Calculated properties

With r2SCAN+rVV10, we obtain for NaGe30MoTe8Se24 in R3m, no. 160 a B_0 of 36 GPa.
Calculations on MnCoRuSn in F-43m, no. 216 with r2SCAN yield a B_0 of 167 GPa.
Calculations on Bi3Sb2I2F13 in Cc, no. 9 with r2SCAN+D4 yield a B_0 of 24 GPa.
Calculations on LaGa6 in Cmcm, no. 63 with r2SCAN yield a B_0 of 68 GPa.
With r2SCAN+rVV10, we obtain for Li2MgSe2 in P42/nmc a B_0 of 41 GPa.
Calculations on Tl3PmCl6 in P21/c, no. 14 with r2SCAN+rVV10 yield a B_0 of 19 GPa.
Calculations on Ge9Se16F4 in P1, no. 1 with r2SCAN+rVV10 yield a B_0 of 18 GPa.
With r2SCAN+rVV10, we obtain for MgIn10Se16 in P-4m2 a B_0 of 52 GPa.
Calculations on Sc10Zr5Ru10Ag9Si in I4, no. 79 with r2SCAN yield a B_0 of 125 GPa.
With r2SCAN+U, we obtain for LiMn4(PO4)3 in Pnma a B_0 of 89 GPa.
With r2SCAN, we obtain for ZrTiN2 in P4/mmm, no. 123 a B_0 of 272 GPa.
Calculations on PbBiCuO2Te in P4/nmm, no. 129 with r2SCAN+rVV10 yield a B_0 of 51 GPa.
With r2SCAN+rVV10, we obtain for K2BaO2 in P-3m1 a B_0 of 44 GPa.
With r2SCAN, we obtain for Fe3Al2 in Pmmm, no. 47 a B_0 of 100 GPa.
Calculations on Rb2LiAlAs2 in Ibam, no. 72 with r2SCAN+rVV10 yield a B_0 of 27 GPa.
Calculations on Ag3CrF6 in R-3c, no. 167 with r2SCAN yield a B_0 of 39 GPa.